{"formula": "RuAl", "sg": "Pm-3m", "case": "randomly placed Ru atoms on Al sites, 11.8 per 100 lattice sites, or 24% of the Al sites", "xc": "LDA on PBEsol geometries", "remark": "run without spin, though such a defect may be magnetic", "DOS at EF [states/(eV atom)]": 0.81}
{"formula": "tantalum(IV) carbide", "sg": "#225", "case": "S randomly substituted for C, 6% of C sites, equivalent to 2.9 per 100 total lattice sites", "xc": "LDA on PBEsol geometries", "DOS at EF [states/(eV atom)]": 0.33}
{"formula": "Rh", "sg": "Fm-3m", "case": "randomly placed interstitial N atoms, 12.0 per 100 lattice sites", "xc": "r2SCAN on PBEsol geometries", "DOS at EF [states/(eV atom)]": 1.4}
{"formula": "tantalum heminitride", "sg": "#164", "case": "O randomly substituted for N, 36% of N sites, equivalent to 12.1 per 100 total lattice sites", "xc": "DFT (PBEsol)", "remark": "a cell changed shape, which a film might not allow", "DOS at EF [states/(eV atom)]": 0.42}
{"formula": "IrAl", "sg": "Pm-3m", "case": "randomly placed Al atoms on Ir sites, 11.8 per 100 lattice sites, or 24% of the Ir sites", "xc": "r2SCAN on PBEsol geometries", "remark": "a cell changed shape, which a film might not allow", "DOS at EF [states/(eV atom)]": 0.27}
{"formula": "cobalt disilicide", "sg": "#225", "case": "self-supporting film (orientation (111), thickness 0.61 nm), 6 atomic layers, Si termination top and bottom, bulk-truncated d12(Si–Co) = 0.77 Å, ordered F adatoms (8.2 nm⁻²) on the top face only", "xc": "PBEsol on rescaled r2SCAN geometries", "Fermi-level DOS normalized per conductor atom [states/(eV atom)]": 0.293}
{"formula": "tantalum monoarsenide", "sg": "#109", "case": "self-supporting film (orientation (001), thickness 1.76 nm), 12 atomic planes, top and bottom surfaces differ, upper one terminated by Ta", "xc": "RPBE on rescaled r2SCAN geometries", "DOS at EF [states/(eV atom)]": 0.424}
{"formula": "molybdenum", "sg": "#229", "case": "N atoms dispersed at random in the lattice interstices, concentration of 12.0 per 100 host sites", "xc": "r2SCAN on PBEsol geometries", "DOS at EF [states/(eV atom)]": 0.64}
{"formula": "platinum monosilicide", "sg": "#62", "case": "random distribution of silicon vacancies, 6% of Si sites, equivalent to 3.0 per 100 total lattice sites", "xc": "LDA on PBEsol geometries", "remark": "the perfect host distorts too", "DOS at EF [states/(eV atom)]": 0.24}
{"formula": "titanium disilicide", "sg": "#63", "case": "O atoms dispersed at random in the lattice interstices, concentration of 3.0 per 100 host sites", "xc": "LDA on PBEsol geometries", "DOS at EF [states/(eV atom)]": 0.31}
{"formula": "nickel monoaluminide", "sg": "#221", "case": "H atoms dispersed at random in the lattice interstices, concentration of 2.8 per 100 host sites", "xc": "r2SCAN on PBEsol geometries", "DOS at EF [states/(eV atom)]": 0.35}
{"formula": "elemental tantalum", "sg": "#229", "case": "self-supporting film (orientation (110), thickness 1.17 nm), slab of 5 atomic layers, ordered Cl adlayer (6.5 atoms/nm²) on the top surface", "xc": "PBEsol + non-self-consistent spin-orbit coupling on rescaled r2SCAN geometries", "Fermi-level DOS normalized per conductor atom [states/(eV atom)]": 1.29}